L21 ErAg2In by DFT-r2SCAN => per-atom electron population of the occupied In(5p) states 2.7, mean energy of the filled indium 5p states measured from the Fermi level -2.59 eV
barium zinc niobium oxide (Ba3ZnNb2O9) (space group P-3m1) by DFT-r2SCAN => per-atom electron population of the occupied Ba(5p) states 5.9, mean energy of the filled barium 5p states measured from the valence band edge -10.31 eV, per-atom electron population of the occupied Zn(3d) states 10, mean energy of the filled zinc 3d states measured from the valence band edge -4.11 eV, per-atom electron population of the occupied Nb(4d) states 2.6, mean energy of the filled niobium 4d states measured from the valence band edge -3.26 eV
intermetallic Mg3Ir2In (space group Cmmm) by DFT-r2SCAN => per-atom electron population of the occupied Ir(5d) states 8.5, mean energy of the filled iridium 5d states measured from the Fermi level -2.24 eV, per-atom electron population of the occupied In(5s) states 1.4, mean energy of the filled indium 5s states measured from the Fermi level -6.50 eV, per-atom electron population of the occupied In(5p) states 3.1, mean energy of the filled indium 5p states measured from the Fermi level -3.28 eV
C13H11NSSe (space group P-1) by r2SCAN+rVV10 => per-atom electron population of the occupied C(2p) states 2.8, mean energy of the filled carbon 2p states measured from the valence band edge -5.02 eV, per-atom electron population of the occupied H(1s) states 0.6, mean energy of the filled hydrogen 1s states measured from the valence band edge -6.14 eV, per-atom electron population of the occupied N(2p) states 3.4, mean energy of the filled nitrogen 2p states measured from the valence band edge -3.90 eV